Simulation summary

Si dangling bond (backed by three O) with added F near the interface of SiO2 on Si(110), in the amorphous SiO2, 4.3 Å away from interface 2; DFT-r2SCAN (remark: one site in one model; the site was built around H, so may be tight; a lower structure may be missing; not checked against measurements); binding energy (positive if bound) relative to interstitial F 5.9 Å into the amorphous SiO2 (Fermi level at the VBM of Si) 3.65 eV; binding energy (positive if bound) relative to interstitial F 5.9 Å into the amorphous SiO2 (Fermi level at mid-gap of Si) 3.65 eV; binding energy (positive if bound) relative to interstitial F 5.9 Å into the amorphous SiO2 (Fermi level at the CBM of Si) 3.44 eV